First-principles data

Compound & Space group & Case & Theory & Remark & Result \\
\hline
SrAgZnSi2 & I-4m2 & - & WC & - & density of states within about 0.2 eV of the Fermi level 0.234 states/eV per atom \\
Ba2Li3Ge & R-3m & - & SCAN+rVV10 & doubtful: it relaxed to a cell whose proportions differ from the given one's by over 8% & density of states within about 0.2 eV of the Fermi level 1.053 states/eV per atom \\
hexagonal YPtGe & P6$_3$mc & - & PBEsol & - & density of states within about 0.2 eV of the Fermi level 0.515 states/eV per atom \\
TaMoIr2 & Pmmm & - & r2SCAN & - & density of states within about 0.2 eV of the Fermi level 0.716 states/eV per atom; mean Fermi velocity 5.499 10⁵ m/s; Drude plasma energy (mean over directions) 7.339 eV; resistivity times mean free path, ρλ (mean over directions) 6.726 10⁻¹⁶ Ω m² \\
tetragonal La$_2$AgAl$_7$ & P-4m2 & - & OFR2 & - & density of states within about 0.2 eV of the Fermi level 0.301 states/eV per atom \\
orthorhombic Sr$_2$AgSi & Amm2 & - & rev-vdW-DF2 & - & density of states within about 0.2 eV of the Fermi level 0.659 states/eV per atom; mean Fermi velocity 3.198 10⁵ m/s \\
SnSi3 & Pmma & -3% uniaxial strain along [001], other dimensions held & PBEsol & - & density of states within about 0.2 eV of the Fermi level 0.139 states/eV per atom; energy relative to the unstrained cell 7.823 meV/atom; uniaxial stress, positive in tension -3.579 GPa \\
Zr2GeSi2 & C2/c & - & PBEsol & - & density of states within about 0.2 eV of the Fermi level 0.340 states/eV per atom; shear modulus (Hill average) 54.04 GPa; Young's modulus (Hill average) 142.5 GPa; Poisson's ratio (Hill average) 0.319; longitudinal speed of sound in a polycrystal 5.767 km/s; transverse speed of sound in a polycrystal 2.974 km/s \\
tetragonal CrMoIr$_8$ & P4/m & - & PBEsol & - & density of states within about 0.2 eV of the Fermi level 0.911 states/eV per atom; spin polarisation near the Fermi level 6.72 %; shear modulus (Hill average) 210.6 GPa; Young's modulus (Hill average) 522.9 GPa; elastic constant C11 623.4 GPa; elastic constant C12 196.5 GPa \\
tetragonal molybdenum(IV) oxide & - & - & HSE06 & - & density of states within about 0.2 eV of the Fermi level 0.074 states/eV per atom; spin polarisation near the Fermi level 100 %; largest spin moment on one atom 1.353 μB \\
ω-titanium & - & [0001] axis strained uniaxially by -1.5% & SCAN & - & density of states within about 0.2 eV of the Fermi level 0.847 states/eV per atom; mean Fermi velocity 2.187 10⁵ m/s; energy relative to the unstrained cell 3.607 meV/atom; uniaxial stress, positive in tension -3.867 GPa \\
tetragonal ordered In$_{0.5}$Al$_{0.5}$Ge & P4/mmm & - & rev-vdW-DF2 & doubtful & density of states within about 0.2 eV of the Fermi level 0.397 states/eV per atom; mean Fermi velocity 10.23 10⁵ m/s \\
Zr5Mo & C2/m & - & HSE06 & - & density of states within about 0.2 eV of the Fermi level 0.909 states/eV per atom; shear modulus (Hill average) 47.92 GPa; Young's modulus (Hill average) 123.6 GPa; Poisson's ratio (Hill average) 0.289; longitudinal speed of sound in a polycrystal 4.819 km/s; transverse speed of sound in a polycrystal 2.623 km/s \\
monoclinic HfMnAu$_4$ & C2/m & shear strain of +4.5% between the [010] and [100] directions & OFR2 & - & density of states within about 0.2 eV of the Fermi level 0.353 states/eV per atom; spin polarisation near the Fermi level 22.00 %; largest spin moment on one atom 4.108 μB \\
hexagonal ZrGa$_2$ & P6/mmm & - & r²SCAN+SOC & - & density of states within about 0.2 eV of the Fermi level 0.166 states/eV per atom \\
tetragonal W$_4$RhAl$_5$ & P4/m & using the Ru$_4$RhAl$_5$ cell parameters & r²SCAN+SOC & - & density of states within about 0.2 eV of the Fermi level 0.541 states/eV per atom \\
In3AlN2As2 & Cm & - & PBEsol & - & density of states within about 0.2 eV of the Fermi level 0.069 states/eV per atom \\
orthorhombic CaYSn$_2$ & Amm2 & - & TPSS & - & density of states within about 0.2 eV of the Fermi level 0.625 states/eV per atom; mean Fermi velocity 3.910 10⁵ m/s \\
La2InGa3Al4 & Amm2 & +0.8% uniaxial strain along [001] & HSE06 & - & density of states within about 0.2 eV of the Fermi level 0.441 states/eV per atom; energy relative to the unstrained cell 0.308 meV/atom; uniaxial stress, positive in tension 0.557 GPa \\
ZrTiZn & I4mm & - & r2SCAN & - & density of states within about 0.2 eV of the Fermi level 0.936 states/eV per atom; mean Fermi velocity 2.950 10⁵ m/s \\
cubic tetranickel nitride & - & (001) in-plane biaxial strain of -2.4% & PBEsol & - & density of states within about 0.2 eV of the Fermi level 1.585 states/eV per atom; spin polarisation near the Fermi level -39.53 %; largest spin moment on one atom 0.624 μB; energy relative to the unstrained cell 17.37 meV/atom; mean in-plane stress, positive in tension -12.42 GPa \\
monoclinic ordered Hf$_{0.5}$Zr$_{0.5}$STe & Cm & (100) in-plane biaxial strain of -1% & r²SCAN+D3(BJ) & - & density of states within about 0.2 eV of the Fermi level 0.089 states/eV per atom; energy relative to the unstrained cell 1.995 meV/atom; mean in-plane stress, positive in tension -1.133 GPa \\
trigonal RbNaCdF$_6$ & P312 & shear strain of +4.5% between the [11-20] and [0001] directions & r²SCAN+D3(BJ) & - & density of states within about 0.2 eV of the Fermi level 1.217 states/eV per atom \\
tetragonal Sc$_3$Ni$_2$Zn & P4/mmm & - & HISS & - & density of states within about 0.2 eV of the Fermi level 0.402 states/eV per atom \\